First-principles data

According to HSE06, a B substitutional on Mg (B(Mg)) in cubic MgO (space group Fm-3m) (neutral, off-center B, 1 unpaired electron) has an on-site force constant of B (softest direction) of 18.9 eV/Å², an on-site force constant of B (intermediate direction) of 18.9 eV/Å² and an on-site force constant of B (stiffest direction) of 19.5 eV/Å².
According to PBEsol, B at an interstitial site (B(i)) in zinc-blende GaAs (defect charge of +1) (remark: from a small supercell, whose images affect the defect strongly) has an on-site force constant of B (softest direction) of 10.4 eV/Å², an on-site force constant of B (intermediate direction) of 10.4 eV/Å² and an on-site force constant of B (stiffest direction) of 15.7 eV/Å².
According to r²SCAN, a B substitutional on Be (B(Be)) in wurtzite BeO (defect charge -1, B relaxes away from the ideal site) has an on-site force constant of B (softest direction) of 21.9 eV/Å², an on-site force constant of B (intermediate direction) of 25.6 eV/Å² and an on-site force constant of B (stiffest direction) of 31.7 eV/Å².
According to PBEsol, B on Ga's site in wurtzite GaN (space group P63mc) (neutral) (remark: from a small supercell, whose images affect the defect strongly) has an on-site force constant of B (softest direction) of 16.3 eV/Å², an on-site force constant of B (intermediate direction) of 16.5 eV/Å² and an on-site force constant of B (stiffest direction) of 16.5 eV/Å².
At the PBEsol level, interstitial B in bixbyite In2O3 (space group Ia-3) (charge +3) shows an on-site force constant of B (softest direction) of 23.4 eV/Å², an on-site force constant of B (intermediate direction) of 28.9 eV/Å² and an on-site force constant of B (stiffest direction) of 31.4 eV/Å².
According to r²SCAN, a substitutional B dopant (B(Ge)) in diamond-cubic Ge (defect charge of -1) has an on-site force constant of B (in any direction) of 11.1 eV/Å².
According to PBEsol, B on In's site in zinc-blende InAs (space group F-43m) (neutral) (remark: the host's gap nearly or wholly closes in this functional) has an on-site force constant of B (in any direction) of 8.3 eV/Å².
According to HSE06, B at an interstitial site (B(i)) in cubic C (space group Fd-3m) (defect charge of +1) (remark: from a small supercell, whose images affect the defect strongly) has an on-site force constant of B (softest direction) of 9.8 eV/Å², an on-site force constant of B (intermediate direction) of 53.1 eV/Å² and an on-site force constant of B (stiffest direction) of 78.7 eV/Å².
At the PBEsol level, B on In's site in zinc-blende InP (space group F-43m) (neutral) shows an on-site force constant of B (in any direction) of 9.4 eV/Å².
At the HSE06 level, B on N's site in wurtzite AlN (space group P63mc) (charge -2) shows an on-site force constant of B (softest direction) of 20.5 eV/Å², an on-site force constant of B (intermediate direction) of 27.8 eV/Å² and an on-site force constant of B (stiffest direction) of 27.8 eV/Å².
According to r²SCAN, a B substitutional on Hf (B(Hf)) in monoclinic HfO2 (space group P21/c) (charge state -1, B relaxed off-center, resembling an interstitial–vacancy pair) has an on-site force constant of B (softest direction) of 16.7 eV/Å², an on-site force constant of B (intermediate direction) of 39.0 eV/Å² and an on-site force constant of B (stiffest direction) of 53.1 eV/Å².
At the r²SCAN level, a B substitutional on Sb (B(Sb)) in GaSb-I (defect charge of -2) shows an on-site force constant of B (in any direction) of 11.4 eV/Å².
At the HSE06 level, a substitutional B dopant (B(Si)) in c-Si (defect charge of -1) shows an on-site force constant of B (in any direction) of 13.6 eV/Å².
At the HSE06 level, a B substitutional on C (B(C)) in 4H-SiC (4H phase, carbon k position, net charge -1 on the defect) shows an on-site force constant of B (softest direction) of 27.4 eV/Å², an on-site force constant of B (intermediate direction) of 27.7 eV/Å² and an on-site force constant of B (stiffest direction) of 27.7 eV/Å².